Calculated properties

Within HSE, TiCoPtZn (F-43m, cubic) (on the lattice of TiCoNiZn) is found to have a calculated energy gap of 0.00 eV.
Mg2Sc6O (Fm-3m, cubic) (at 1.5 GPa) was studied in WC, where its calculated energy gap equals 0.00 eV.
Rh3Ni4 (C2/m, monoclinic) was studied in LDA, where its calculated energy gap equals 0.00 eV.
Cs3Rb2CuBiSb (R3m, rhombohedral) (at 4 GPa) was studied in BEEF-vdW, where its calculated energy gap equals 1.28 eV.
LuBiO4 (P21/c, monoclinic) was studied in HSE, where its calculated energy gap equals 2.37 eV.
NbOBrI2 (C2/m, monoclinic) was studied in DD-PBE0, where its calculated energy gap equals 1.51 eV.
Within HSE, Lu3Ga2Al2N7 (R3m) is found to have a calculated energy gap of 1.53 eV.
Within r²SCAN, Pd4Al3Ga3 (P2/c, monoclinic) is found to have a calculated energy gap of 0.00 eV.